Calculated properties

CeNiCuGe2 (space group P4/nmm) by DFT-r2SCAN => shear modulus 61 GPa, Young's modulus 154 GPa
Sc2CO (space group R-3m) by DFT-r2SCAN => shear modulus 128 GPa, Young's modulus 308 GPa
BaPd3Au2 (space group P6/mmm) by DFT-r2SCAN (remark: −2.03 eV and −1.37 eV on other faces) => adsorption energy of S by r2SCAN -1.65 eV
TiGe4O10 (space group P-1) by py-sc-fermi, on r²SCAN's energies with HSE06's band edges => Fermi level at 300 K, above the valence-band top 0.64 eV, log10 of the free holes per cm³ at 300 K 9.0, log10 of the dissolved acceptor atoms per cm³ 17.5
Ir32PdIn15B32 (space group C2/m), (20-1) surface by DFT-r2SCAN => surface energy 1.80 J/m²
UNi4Cu (100) surface (space group F-43m) by DFT-r2SCAN => surface energy 2.24 J/m²
Sc4HfN4 (space group R-3m) by r²SCAN+rVV10 => elongation of the equilibrium shape 1, flatness of the equilibrium shape 1.148, share of the equilibrium shape on its main form of face 77 %, mean surface energy of the equilibrium shape 1.67 J/m², formation energy of a 5 nm particle -1.787 eV per atom
MgCd2S3 (space group Cmc2_1) by DFT-r2SCAN => electronic permittivity by r2SCAN 4.75
Ga2SeO6 (space group P4_2/mnm) by r²SCAN+rVV10 => density 6.08 g/cm³, energy above competing phases 31 meV/atom, cohesive energy 4.32 eV/atom
NdMoBO6 (space group P21/c), (010) surface by DFT-r2SCAN (remark: perhaps lowered by a distortion) => surface energy 0.73 J/m²
Zr2Ni7 (space group C2/m), (11-2) surface, no spin by DFT-r2SCAN => surface energy 2.53 J/m²
ferroelectric LiTaO3 (space group R3c) by r²SCAN (on a learned potential's structures, which DFT didn't relax again where its forces were small, with any size correction from that potential's own relaxations) (remark: here with no correction for the supercell's size) => migration barrier for O by vacancies in all three directions 0.92 eV